First-principles data

monolayer GeS (SnS type), at +2% strain along the armchair axis with the other axis held, uniform polarization reversal at fixed lattice by r²SCAN+rVV10 (remark: not checked against measurements) => polarization switching barrier 669.78 meV per 4-atom cell